Computed values

Q: What does hybrid DFT (HSE06) give for NaLaTi$_2$O$_6$ (sodium lanthanum titanate) (C2/m, No. 12)?
A: The formation energy is -3.14 eV per atom.

Q: What does DFT (r2SCAN) give for Ag$_2$BiAsO$_6$ (C2, No. 5) ([100] axis strained uniaxially by -1.2%) (remark: without LO-TO splitting)?
A: The highest zone-center phonon is 641 cm⁻¹.

Q: What does DFT (LDA) give for Ga$_2$B$_2$P$_3$Sb (R3m, No. 160)?
A: The formation energy is -0.11 eV per atom.

Task: estimate the SCAN result for intermetallic CoCu$_2$In (P4/mmm, No. 123) (using the PdCu$_2$In cell parameters).
Answer: density of states within about 0.2 eV of the Fermi level 0.323 states/eV per atom, mean Fermi velocity 8.023 10⁵ m/s, spin polarisation near the Fermi level -7.71 % and largest spin moment on one atom 1.878 μB

Task: estimate the DFT (PBEsol) result for MgCaTe$_2$ (magnesium calcium telluride) (P4/mmm, No. 123).
Answer: shear modulus (Hill average) 27.13 GPa, Young's modulus (Hill average) 67.55 GPa, elastic constant C11 79.45 GPa, elastic constant C12 34.09 GPa, elastic constant C13 18.92 GPa and elastic constant C33 94.54 GPa

Task: estimate the r2SCAN+SOC result for Ti$_3$NbGa$_2$N$_2$ (titanium niobium gallium nitride) (P3m1, No. 156).
Answer: density of states within about 0.2 eV of the Fermi level 0.473 states/eV per atom

Task: estimate the DFT (PBEsol) result for ordered Hg$_{0.5}$Zn$_{0.5}$Se (R3m, No. 160) (remark: without LO-TO splitting).
Answer: highest zone-center phonon 208 cm⁻¹

Q: What does DFT (r2SCAN) give for Ag$_2$HgSnS$_3$Se (Cm, No. 8)?
A: The lowest optical phonon at the zone centre (negative if imaginary) is 19.86 cm⁻¹.

Q: What does hybrid DFT (HSE06) give for ordered TaGe$_{0.25}$Sn$_{0.75}$ (P$\bar{4}$3m, No. 215)?
A: The volume is 29.2 Å³ per atom.

Task: estimate the PBEsol+DMFT result for fluorite-type CoSi2 (Fm-3m).
Answer: largest lasting moment of a d shell in the paramagnet 0.012 μB, largest instantaneous moment of a d shell 1.274 μB and mass enhancement of the quasiparticles 1.107

Task: estimate the AM05 result for intermetallic Ti$_2$AlAg (P4/mmm, No. 123).
Answer: volume 16.0 Å³ per atom

Q: What does hybrid DFT (HSE06) give for Ru$_3$Ge$_2$ (ruthenium germanide) (P$\bar{3}$m1, No. 164)?
A: The lowest optical phonon at the zone centre (negative if imaginary) is -44.36 cm⁻¹.

Task: estimate the DFT (r2SCAN) result for MgZn3S3Se (Amm2) (-2% biaxial strain in the (001) plane).
Answer: lowest optical phonon at the zone centre (negative if imaginary) 63.01 cm⁻¹, mean electronic relative permittivity 5.210 and long-wavelength refractive index (mean over directions) 2.283

Task: estimate the DFT (PBEsol) result for ScRhZn4 (F-43m) (+1.2% uniaxial strain along [001]).
Answer: lowest optical phonon at the zone centre (negative if imaginary) 91.53 cm⁻¹

Q: What does DFT (r2SCAN) give for ZnAlAsSe (R3m, No. 160)?
A: The lattice constant a is 4.009 Å, the lattice constant c is 19.62 Å, the density is 4.492 g/cm³ and the mean distance to the nearest neighbour is 2.431 Å.

Task: estimate the DFT (LDA) result for CdHgZn$_2$Te$_4$ (cadmium mercury zinc telluride) (P$\bar{4}$m2, No. 115) (remark: doubtful: it includes the strain energy of another functional's geometry).
Answer: formation energy -0.27 eV per atom